{"compound": "monoclinic ZrO2", "system": "(H_i + Sc_Zr) complex, charge +1, spin 1/2, about C1 symmetry, nucleus: O with 2 Zr at 2.18 to 2.21 Å and 1 Sc at 2.27 Å, with the most spin", "method": "DD-PBE0 on HSE06 geometries", "remark": "a lower, rearranged state exists", "a_iso(¹⁷O) [MHz]": -40.4, "A_dip(¹⁷O) (A∥ = A_iso + 2A_dip) [MHz]": -118, "¹⁷O quadrupolar coupling constant CQ [MHz]": -13.9, "spin-up minus spin-down electron count in the atom's Voronoi cell [electrons]": 0.794}
{"compound": "Ir", "space_group": "Fm-3m, no. 225", "system": "Cu impurity on the (111) surface, substitutional Cu in the Ir edge row of a close-packed step (type B, triangular microfacet), Cu–Cu spacing 8.1 Å along the step, unreconstructed vicinal (332) with 12.5 Å terraces", "method": "DFT-PBEsol", "vertical distance above the unrelaxed step edge [Å]": -0.10, "in-plane offset Δx from the unrelaxed step edge in the step-down direction [Å]": -0.14, "nearest Cu–Ir separation [Å]": 2.58}
{"compound": "amorphous Ga-Zn oxide (Ga:Zn = 5:1)", "system": "O atom (bonded to 2 Ga and 1 Zn at 1.86 to 2.01 Å), defect-free, quenched sample 8", "method": "LAK on r2SCAN geometries", "remark": "such values missed their lab check; a learned potential made the glass; the sign means little, as η is near 1", "¹⁷O quadrupolar coupling constant C_Q [MHz]": 4.08}
{"compound": "4H-SiC", "system": "(V_C + Ge_Si) complex, Si on h and C on k, m = 0 μB at charge 0, m = 1 μB at charge -1, q = -1 in a metastable configuration", "method": "HSE06 + one-dimensional multiphonon theory", "remark": "such values missed their lab check badly, and real capture can be far faster", "direct multiphonon-emission cross section for conduction-band electron capture at 300 K, q = 0 [cm²]": 3.1e-16, "direct multiphonon-emission cross section for conduction-band electron capture at 150 K, q = 0 [cm²]": 5e-16, "direct multiphonon-emission cross section for conduction-band electron capture at 450 K, q = 0 [cm²]": 2.2e-16, "direct multiphonon electron capture coefficient at 300 K for the defect in charge state 0 [cm³/s]": 6e-09, "local Arrhenius activation energy of the electron-capture cross-section σn at about 300 K, trap charge 0 before capture [eV]": -0.02}
{"compound": "the reaction HCl* → Cl* + H* on Al/Cu-terminated η2-CuAl(001) (axes b < c < a)", "method": "RPBE//rev-vdW-DF2", "energy barrier for the surface reaction from the adsorbed initial state [eV]": 0.05, "transition-state energy relative to the gas-phase reactant [eV]": 0.07}
{"compound": "rock salt Zn0.67Mg0.33O with uncompensated vacancies on 4.17% of the O sites", "system": "relaxed lattice parameters and positions (zero stress), one Zn32Mg16O46 SQS, no configurational averaging", "method": "r2SCAN+rVV10", "remark": "this method missed its lab check", "relative energy (wurtzite phase = 0) [meV per formula unit]": 45.8}
{"compound": "pristine Cu(100)", "system": "C atom (in C2H5Zn; bonded to 3 H and C) of the adsorbed product of the step ZnEt2 → ZnEt* + Et*, surface coverage 0.99 nm⁻²", "method": "r2SCAN ΔSCF on r2SCAN+rVV10 geometries", "remark": "its lab check passed, but had no case like this; the product may have lower forms", "BE(C 1s) relative to the Fermi edge with single-line experimental calibration [eV]": 284.38}
{"compound": "α-GaN", "system": "(F_i + Sc_Ga) complex, charge 0, spin 1/2, about Cs symmetry, nucleus: Ga with 4 N at 1.95 to 1.96 Å, 2.7 Å from the atom with the most spin", "method": "DFT-HSE06", "remark": "this charge is never the stable one; the isotropic part lacks core polarization", "⁶⁹Ga isotropic hyperfine coupling [MHz]": -24.9, "Ga-69 dipolar hyperfine constant A_dip (A∥ = A_iso + 2A_dip) [MHz]": 0.71}
{"compound": "O vacancy near the interface of SiO2 on the polar faces of GaN", "system": "6.1 Å into the amorphous SiO2 from interface 1, the Ga face, (0001), of GaN against SiO2, total charge +1, reaction: Si-H-Si → Si-Si + H on a nearby anion", "method": "HISS + transition-state theory with a kT/h prefactor", "remark": "one path at one site in one model; more than one step, with one saddle converged; not checked against measurements", "log10(k_forward [s⁻¹]), ZPE included, at 125 °C": -14.8, "log10(k_forward [s⁻¹]), ZPE included, at 400 °C": -3.2}
{"compound": "amorphous In-Ga-Zn oxide (In:Ga:Zn = 2:3:1)", "system": "O atom (bonded to 2 In and 1 Zn; 2.28 Å from the defect) at an O vacancy holding one H (charge -1; as H on metal; the missing O was bonded to 2 In and 1 Ga; nearest metals In at 1.6 Å, Ga at 2.4 Å, In at 2.4 Å, Ga at 2.8 Å and Zn at 3.1 Å)", "method": "DFT-r2SCAN", "remark": "not checked against measurements; a learned potential made the glass; metals trap two of the electrons, and in HSE06 such forms are almost never as stable as charge +1; without the cell's charged background, about 0.2 eV higher per unit of positive charge; with the core hole its sign may differ", "O 1s BE shift (initial state only) vs. mean O BE of the defect-free film [eV]": 0.28, "initial-state O 1s core-level binding energy shift relative to the same atom in the defect-free structure [eV]": 0.65}
{"compound": "a-HfO2 (6.7 OH/nm²)", "system": "reaction O-H* + AlMe2Cl → O-AlMeCl* + CH4 (first ligand exchange), A_cell = 1.19 nm²", "method": "rev-vdW-DF2//r2SCAN+rVV10", "remark": "not checked against measurements; one patch of a glass that a learned potential made", "reaction energy from separated reactants to separated products at the most favorable site found [eV]": -3.15}
{"compound": "a regular In-O bond near the interface of Al2O3 on cation-terminated In0.5Ga0.5As(001)", "system": "0.5 Å into the amorphous Al2O3 from interface 1, the upper cation-terminated (001) face of In0.5Ga0.5As against Al2O3, total charge 0, reaction: In-O + H2O → In-OH + H-O", "method": "HSE06 + transition-state theory with a kT/h prefactor", "remark": "one path at one site in one model; not checked against measurements", "log10(k_forward [s⁻¹]), ZPE included, at 125 °C": 7.0, "log10(k_forward [s⁻¹]), ZPE included, at 400 °C": 9.7}